- Ba2TiSnO6 in Fm-3m: PBEsol E_f -2.75 eV per atom
- In2Ga2Se3Te in P3m1: PET-MAD-S 1.6+D3(BJ) (machine-learned potential) E_f -0.59 eV per atom
- AlPNAs in P-6m2: PBE+D3(BJ) E_f 0.62 eV per atom
- GeSi3O8 in P3m1: LDA E_f -2.78 eV per atom
- Ba2LaCu2TlO7 in Pmm2: MACE-MPA-0 (machine-learned potential) E_f -1.96 eV per atom
- GeSnSi4N8 in P1: vdW-DF-C09 (remark: doubtful: it includes the strain energy of another functional's geometry) E_f -0.86 eV per atom
- CaLaAl8 in Cmmm: PET-OMat-S (machine-learned potential) E_f -0.28 eV per atom
- Ba2BiPbS6 in C2/m: SevenNet-l3i5 (machine-learned potential) E_f -0.88 eV per atom
- Ti3Ta2VN6 in Amm2: r2SCAN E_f -1.55 eV per atom
- Pd3Pt3GeSi2 in P-6: MACE-MPA-0 (machine-learned potential) E_f -0.64 eV per atom
- La2NP in R-3m: PET-MAD-S 1.6 (machine-learned potential) E_f -1.64 eV per atom
- TaWSe4 in P-3m1: PBE+D3(BJ) E_f -0.67 eV per atom